Within rev-vdW-DF2, an adlayer of C6H6 on Mo(321) (1.67 nm² cell) (remark: a forced packing, past saturation) is found to have a work function at a coverage of 3.0 per nm² of 3.50 eV and a Δq_Bader per adsorbate (mean, negative for electron gain) at 3.0 nm⁻² of -1.10 e.
Within PBEsol, the band of the Si-H stretch of SiH bonded to two Cl and Si (one mode per cell) at the reacting site after the step SiHCl3(g) → SiHCl2* + Cl* (at two bonded surface atoms (bare Si and bare Si)) on otherwise H-covered Si(110) (1.3 nm² cell) (remark: the product may have lower forms) is found to have a mean bond distance of the stretching bonds of 1.491 Å.
Within LAK on r2SCAN geometries, an O atom (neighbours Ga at 1.87 Å (which has 4 O), Ga at 1.88 Å (5 O), Zn at 1.99 Å (4 O); 2.63 Å from the defect) at interstitial H (charge 0; as H on metal; nearest metals Zn at 1.8 Å, Zn at 1.9 Å, Ga at 2.5 Å, Zn at 2.8 Å and Ga at 3.2 Å) in a-InGaZnO4 (cooling rate 3 K/ps) (remark: a learned potential made the glass; the structure isn't a minimum in HSE06; this form is never the stable one in HSE06) is found to have a contact hyperfine parameter for O-17 of -25.4 MHz, a smallest-magnitude principal value of the ¹⁷O hyperfine tensor of -14.4 MHz, an intermediate-magnitude principal value of the ¹⁷O hyperfine tensor of -14.6 MHz and a ¹⁷O hyperfine principal value (largest in magnitude) of -47.1 MHz.
The reaction [C2H5O]* + HfCl4 → Cl* + [C2H5O]HfCl3 at a full inhibitor layer of ethanol (bound by EtOH → C2H5O* + ½ H2; 6.7 per nm²), less one molecule per cell, on pristine TiN(100) (1.78 nm² slab cell, gas phase at 10 Pa) was studied in transition-state theory on rev-vdW-DF2//r2SCAN+rVV10 (remark: not checked against measurements; from a constrained structure, not a true saddle; in the adsorbed product the ligand only bridges to the surface; the constraint may raise the top; the products lie above the transition state; with estimated vibrations), where its lg(r_net / s⁻¹) per site, competing pathways excluded, T = 150 °C equals -1.9, its lg(r_net / s⁻¹) per site, competing pathways excluded, T = 250 °C equals -1.6 and its lg(r_net / s⁻¹) per site, competing pathways excluded, T = 350 °C equals -1.3.
Within transition-state theory on ωB97M-V//r2SCAN+rVV10, the reaction O-H* + HfCp2Cl2 → O-Hf(C5H5)Cl2* + CpH (HfCp2Cl2 = dichlorobis(cyclopentadienyl)hafnium) at a full inhibitor layer of aniline (bound by aniline + OH* → C6H6N* + H2O; 4.2 per nm²) on a-HfO2 (6.7 OH/nm²) (1.19 nm² slab cell, gas phase at 10 Pa) (remark: not checked against measurements; from a constrained structure, not a true saddle; one patch of a glass that a learned potential made; with estimated vibrations) is found to have a log k (base 10, k in s⁻¹) for the surface reaction from the adsorbed state at 250 °C of -42.2.
Within ωB97M-V//ωB97X-D3(BJ), the gas-phase ion-pair formation e⁻ + MoCl5(AsH3) → MoCl5⁻ + AsH3⁺ + e⁻ (remark: not checked against measurements; far from the other functionals) is found to have a thermochemical threshold at 0 K of 5.73 eV.
gaseous Mo(SiH3)F5 (name: pentafluoro(silyl)molybdenum) was studied in ωB97M-V//ωB97X-D3(BJ), where its energy of the rearranged cation relative to the cation at the neutral geometry equals -4.04 eV and its energy change of the anion on relaxation from the neutral geometry equals -0.72 eV.
Br_C in carbon (C) (Fd-3m, no. 227) (charge state +1, free-carrier scattering neglected, defect concentration 1 × 10²⁰ cm⁻³) was studied in HSE06 (partly with r2SCAN force constants) + T-matrix and Boltzmann transport (remark: the same calculation in r2SCAN missed its lab check on dopants that give free carriers; from a small supercell, whose images affect the defect strongly; the force constants are rough), where its lattice thermal conductivity κ_L at 200 K equals 712 W/(m·K), its lattice thermal conductivity κ_L at 400 K equals 404 W/(m·K) and its lattice thermal conductivity κ_L at 600 K equals 375 W/(m·K).